- stannite-type SnCu2MgSe4, neutral Se monovacancy, 32-atom supercell: HSE computed largest energy gap near the Fermi level 1.067 eV, computed HOMO-LUMO energy gap ΔE_HL 1.067 eV
- intermetallic Y4PdCu2Zn (#166): GGA-PBEsol (remark: without LO-TO splitting) ω_max(Γ) 167 1/cm
- Y4Ni3PdAs4 (yttrium nickel palladium arsenide) (#25): SevenNet-l3i5 (machine-learned potential) heat of formation -1.10 eV/atom
- SrSnGeO5 (C2/c), Pb substituting for Sn, 1 in 4: r²SCAN substitutional energy 2.79 eV
- Ba5SSe4 (Immm), (100) surface, 6.9 Å film: HSE EA 2.09 eV
- Hf3TiS2Se6 (C2), sheet, 2 layers: HSE06+D3 computed E_g (direct) 0.921 eV
- TlThTe2Br (#11): r²SCAN+SOC V/N 40.2 Å³ per atom
- Ca6S5 (calcium sulfide) (#12), (010) facet, 17.9 Å thick film: r²SCAN EA 2.34 eV